## rutile GeO2 (space group P42/mnm), Ga on Ge's site, charge 0, spin 1/2, about Cs symmetry, nucleus: Ge with 6 O at 1.83 to 2.00 Å, 2.0 Å from the atom with the most spin
PBEsol on HSE06 geometries results
remark: the sign means little, as η is near 1
⁷³Ge quadrupolar coupling constant: 13.2 MHz